DFT results

formula; symmetry; system; functional; remark; result
Ca/Ta co-substituted Pca2₁ HfO2 (Ca on 6.25% of cation sites, Ta on 12.5% of cation sites); -; unstressed, disorder represented by a single Hf26Ta4Ca2O64 quasirandom cell; HSE06; not checked against measurements; mean electronic dielectric constant 4.46
interstitial hydrogen near the interface between SiO2 and Si(110); -; 3.0 Å into a-SiO2 from interface 2, 1 O neighbours at q = +1, 1 Si neighbours at q = -1, E_F = E_VBM(Si), vs. H2 molecules; HSE06; "one site in one model; its rebonding leaves an atom further out short of a bond; the H stays a proton, with its electrons on the stack's own atoms; not checked against measurements"; ΔE_f, charge state 0 1.91 eV
interstitial O atom in the vicinity of the a-HfO2/a-InGa3Zn2O8 interface; -; in a-HfO2 0.1 Å from interface 2, nearest neighbours 1 Hf + 2 O when q = +2, 2 Hf + 1 In when q = -2; HSE06; "one site in one model; the glass itself may hold the carrier; this method missed its lab check; includes rebonding"; ΔQ between the relaxed geometries of charge states +2 and +1 18.0 amu^½ Å
ordered Mg0.125Zn0.875Se; F-43m; substitutional phosphorus impurity at the magnesium site (PMg), atomically ordered alloy; DD-RSH-CAM; -; "trap level E_t − E_v (+1/0) 2.02 eV; trap depth E_c − E_t (+1/0) 1.18 eV; trap level E_t − E_v (0/-1) 2.64 eV; trap depth E_c − E_t (0/-1) 0.56 eV"
zb-ZnO:Mn with Mn on 4.17% of cation sites; -; unstressed, disorder represented by a single Zn46Mn2O48 quasirandom cell; r2SCAN+rVV10; not checked against measurements; unit-cell parameter a 4.546 Å
zircon (ZrSiO4); -; calcium diffusing interstitially, path: the lowest for long-range travel along one line, charge +2; r2SCAN; not checked against measurements; "energy barrier to migration with the cell volume changed hydrostatically by -1.5% 0.057 eV; energy barrier to migration with the cell volume changed hydrostatically by +1.5% 0.079 eV; diffusion barrier at -2% equibiaxial strain in the (001) plane 0.077 eV; diffusion barrier at +2% equibiaxial strain in the (001) plane 0.056 eV; diffusion barrier for the most favourable orientation under uniaxial [100] loading, strain -1% 0.106 eV; diffusion barrier for the most favourable orientation under uniaxial [100] loading, strain +1% 0.095 eV"
tetragonal rutile tin dioxide; -; fluorine–zinc defect pair (FO–ZnSn), charge 0, spin 1/2, about Cs symmetry, nucleus: Sn with 6 O at 2.01 to 2.08 Å, 4.71 Å from the atom with the most spin; HSE06; the isotropic part lacks core polarization; "A(¹¹⁹Sn) principal value (smallest in magnitude) 13.3 MHz; intermediate-magnitude principal component of the tin-119 hyperfine interaction 13.3 MHz; largest-magnitude principal value of the ¹¹⁹Sn hyperfine tensor 14.3 MHz"
TiO2(001) (anatase, hydroxylated, terminal OH at 4.7 nm⁻²); -; "surface O atom (bonded to 2 Ti, and to Hf of the adsorbate; 1.1 Å below the adsorbate-free surface's top heavy atom) beside intact adsorbed HfCl4, adsorbate coverage of 0.78 per nm²"; HSE06 ΔSCF on r2SCAN+rVV10 geometries; "its lab check passed, but had no case like this; the real surface's full reconstruction is left out"; "BE(O 1s) relative to E_vac of the surface prior to adsorption (single-line experimental calibration) 535.97 eV; O 1s binding energy shift relative to the substrate peak 0.21 eV"
interstitial C defect in the near-interface region of a SiO2/4H-SiC(11-20) stack; -; in a-SiO2, 0.7 Å from interface 2, nearest neighbours 1 C + 1 O (q = +2) and 1 O + 2 Si (q = -2); TASK; "one site in one model; includes a wider rearrangement of the stack; the same calculation in HSE06 missed its lab check"; thermodynamic charge-state transition energy (+2/0) measured from the valence band top of 4H-SiC 0.73 eV
MoN; Pnma; Zr on Mo's site; r2SCAN; "not checked against measurements; the perfect host can distort, which makes this less sure"; heat of solution of zirconium (references: bulk Zr and bulk Mo) -1.86 eV
dinickel silicide; Pnma; substitutional indium impurity at the silicon site (InSi); r2SCAN; not checked against measurements; heat of solution of indium (references: bulk In and bulk Si) 1.88 eV
cubic Sc2O3; Ia-3; Fe migration by the vacancy mechanism, path: the lowest for long-range travel, on Sc's site, paired with a vacancy of Sc, charge -3; PBEsol; "a rival form or path lies close; the supercell may bias an open shell's anisotropy; not checked against measurements"; "lowest eigenvalue of the saddle-point elastic dipole tensor relative to the orientation-averaged ground state (positive for lattice expansion) -8.4 eV; middle principal value of the elastic dipole difference between the transition state and the orientational average of the ground state, positive for expansion -2.1 eV; maximum eigenvalue of the elastic dipole difference P_saddle − ⟨P_gs⟩, with ⟨ ⟩ the average over orientations (positive = expansive) 5.1 eV"
defect complex of W_Ga and H near the interface of amorphous Al2O3 on amorphous InGa3Zn2O8; -; d_int = 6.4 Å (in a-InGa3Zn2O8, from interface #1); HSE06; "one site in one model; includes a wider rearrangement of the stack; an unsure charge correction; not checked against measurements"; energy of reaction for passivation, atoms referenced to H2 molecules, Fermi energy at midgap of a-InGa3Zn2O8 (negative = exothermic) -2.21 eV
gaseous Co(iPr-amd)2⁺; -; triplet, cation of: bis(N,N'-diisopropylacetamidinato)cobalt; B2GP-PLYP-D3(BJ)//ωB97X-D3(BJ); -; E_el(quintet) − E_el(triplet) 0.39 eV
tungsten-doped rutile GeO2 (P42/mnm), 2.08% Ge-site substitution, 7.5×10²⁰ cm⁻³; -; supercell with periodic neutral dopants, lattice constants from r2SCAN for the undoped host, mmm site, no spin-orbit; LAK on r2SCAN geometries; "not checked against measurements; another form is close in energy, and other methods may prefer it"; "magnetic moment per dopant atom 1.98 μB; local magnetic moment of W 1.53 μB; magnetic moment on the atoms neighboring W 0.04 μB"
Si(100)-(2×1), with one OH and one H on each dimer, and every OH on the same side of the row; -; intact adsorbed Al(NMe2)3, coverage 0.85 per nm²; r2SCAN on r2SCAN+rVV10 geometries; "the surface is metastable, as it has a lower form; at best metastable, as a reacted form is lower"; ΔE_vac relative to the adsorbate-free surface 0.30 eV
α-Al2O3; R-3c; Ge on Al's site next to Zr on Al's site, charge -1, spin 1/2, about C3 symmetry, nucleus: O with 3 Al at 1.82 to 1.92 Å and 1 Ge at 2.00 Å, 2.0 Å from the atom with the most spin, mean of 3 alike; PBEsol on HSE06 geometries; -; "¹⁷O A_iso -48.1 MHz; ¹⁷O anisotropic hfi parameter (A∥ − a)/2 -9.51 MHz; ¹⁷O NQCC -1.75 MHz; spin-up minus spin-down electron count in the atom's Voronoi cell 0.064 electrons"
monoclinic hafnia; -; sulfur–tin defect pair (SO–SnHf), charge 0, on the O site with 3 Hf at 2.04 to 2.14 Å, atom: Hf with 6 O at 2.04 to 2.28 Å and 1 S at 2.52 Å, 2.5 Å from the defect; r2SCAN; -; "Hf Bader charge q (ground state) 2.58 e; Δq_Bader(Hf) relative to the pristine bulk -0.07 e"
adsorbate-free Ta (110) facet; -; "surface Ta atom (bonded to 10 Ta, and to O of the adsorbate; level with the adsorbate-free surface's top heavy atom; one of 5 alike) beside reacted O3 (split into 3 × O (on Ta)), adsorbate coverage of 0.81 per nm²"; PBEsol ΔSCF on r2SCAN+rVV10 geometries; other products may be lower; "BE(Ta 4f7/2) relative to the Fermi edge with single-line experimental calibration 22.28 eV; Ta 4f7/2 binding energy shift relative to the substrate peak 0.71 eV"
B migration toward the Al/Co-terminated (110) face of CoAl from just beneath it; -; 1.5 boron atoms per square nanometer, reaching the best surface site from the best buried site no deeper than 2.15 Å; BEEF-vdW on rescaled rev-vdW-DF2 geometries; "not checked against measurements; run without spin, though it may be magnetic; a host atom moved far off its site"; ZPE-uncorrected overall barrier 1.03 eV
In-Ga-Zn oxide (amorphous, 1:1:4 metal atomic ratio); -; "O atom (bonded to 1 Ga and 3 Zn; 3.51 Å from the defect) at interstitial H (charge -1; as H on metal; nearest metals Zn at 1.8 Å, Ga at 1.8 Å, Zn at 2.2 Å, Zn at 2.5 Å and Zn at 2.7 Å)"; r2SCAN; "such values missed their lab check; a learned potential made the glass; usually not the lowest form at this charge"; "electric quadrupole coupling constant C_Q of the O-17 nucleus 2.55 MHz; EFG asymmetry parameter η 0.85"
adsorbate-free Cu (111) facet; -; "surface Cu atom (bonded to 9 Cu, and to In of the adsorbate; 0.1 Å below the adsorbate-free surface's top heavy atom; one of 3 alike) beside intact adsorbed InCl3, adsorbate coverage of 1.14 per nm²"; PBEsol ΔSCF on r2SCAN+rVV10 geometries; "its lab check passed, but had no case like this; at best metastable, as a reacted form is lower"; "BE(Cu 2p3/2) relative to the Fermi edge with single-line experimental calibration 932.82 eV; Cu 2p3/2 binding energy shift relative to the substrate peak 0.01 eV"
Al/V co-substituted Pca2₁ Hf0.5Zr0.5O2 (Al on 9.38% of cation sites, V on 9.38% of cation sites); -; unstressed, disorder represented by a single Hf13Zr13Al3V3O64 quasirandom cell; r2SCAN+rVV10; -; "Bader charge of Al (average) 2.59 e; Bader charge of Hf (average) 2.73 e; Bader charge of Zr (average) 2.69 e; Bader charge of V (average) 2.36 e; Bader charge of O (average) -1.33 e"
CH3 adsorbed on Mo(110) precovered with 1.8 CH2CHCHCH2 per nm²; -; 1.12 nm² cell; rev-vdW-DF2; the layer has a lower arrangement that the search missed; "closest C(ads)–Mo(surf) contact 2.29 Å; longest C–H bond in the adsorbed species 1.13 Å"